Computed values

Formula & Space group & Functional & Effective electron mass at 6° to the a direction [mₑ] & Electron effective mass along b [mₑ] & Electron effective mass along a direction 6° from the reciprocal axis c* [mₑ] \\
\hline
RbKAs2S4 & C2 & r²SCAN+rVV10 & 0.48 & 0.53 & 2.0 \\